Calculated properties

- cinnabar CdTe, +2.4% biaxial strain in the (10-10) plane: HSE calculated minimum direct band gap 1.093 eV; vs experiment: unstrained CdTe (F-43m): band gap 1.5 eV (bulk)
- YCoC₂ in Amm2, #38: HSE (remark: doubtful: it includes the strain energy of another functional's geometry) formation energy from the elements -0.29 eV per atom
- GaAl₇N₈ in Cmmm, #65, +1% biaxial strain in the (001) plane: r²SCAN longest Al–neighbour distance in the first coordination sphere 2.067 angstrom, strain along the (001) plane normal -0.263 %
- In₄Al₂PSb₅ in P3m1, #156, -1.5% biaxial strain in the (0001) plane: GGA-PBEsol (remark: without LO-TO splitting) highest-frequency Γ mode without LO–TO splitting 326 1/cm
- Ba2ZnGe in R3m: PET-OMat-S (machine-learned potential) formation energy from the elements -0.37 eV per atom
- MnCuF₆ in R3̄, #148, on the lattice of MnAgF6: r²SCAN near-Fermi-level density of states (DOS, window half-width ≈ 0.2 eV) 0.456 states/eV per atom, spin polarization near the Fermi level -100 %, maximum site-projected spin moment 2.568 Bohr magnetons
- BaIn₂TeSe₃ in C2, #5, -1% biaxial strain in the (100) plane: r²SCAN lattice parameter along the a axis 6.876 angstrom, lattice parameter b 11.61 angstrom, unit-cell edge length c 6.576 angstrom, mass per unit volume 5.231 g/cm3, average nearest-neighbor distance 2.752 angstrom, distance from barium to the closest atom in its first coordination shell 3.400 angstrom
- Ni₃Sn in I4/mmm, #139: r²SCAN lattice parameter along the a axis 3.774 angstrom, unit-cell edge length c 7.056 angstrom, mass per unit volume 9.741 g/cm3, average nearest-neighbor distance 2.583 angstrom, distance from tin to the closest atom in its first coordination shell 2.583 angstrom, longest Sn–neighbour distance in the first coordination sphere 2.669 angstrom